## dysprosium niobate [#88], niobium-on-dysprosium antisite (Nb_Dy), at the allowed chemical potentials that minimize its formation energy
r²SCAN with HSE06 band edges results
remark: further charges may be stable
E_form at the VBM (q = +2): -6.15 eV
E_form at the VBM (q = +1): -2.71 eV
E_form at the VBM (q = 0): 1.35 eV

## actinium trichloride [#176], vacancy on the chlorine sublattice (V_Cl), at the allowed chemical potentials that minimize its formation energy
r²SCAN+rVV10 with HSE06 band edges results
E_form at the VBM (q = +1): -3.96 eV
E_form at the VBM (q = 0): 0.79 eV
E_form at the VBM (q = -1): 6.58 eV

## LiBaAs [#187], iron on the lithium site (Fe_Li), at the allowed chemical potentials that minimize its formation energy
r²SCAN+rVV10 with HSE06 band edges results
E_form at the VBM (q = +2): 0.59 eV
E_form at the VBM (q = +1): 0.04 eV
E_form at the VBM (q = 0): 1.06 eV
E_form at the VBM (q = -1): 2.54 eV

## ordered CuGaTe1.5S0.5 [#5], fluorine on the tellurium site (F_Te), 2a site (0, 0.73, 0), most favorable growth conditions for the defect
r²SCAN+rVV10 with HSE06 band edges results
E_form at the VBM (q = +1): 1.24 eV
E_form at the VBM (q = 0): 2.48 eV
E_form at the VBM (q = -1): 2.75 eV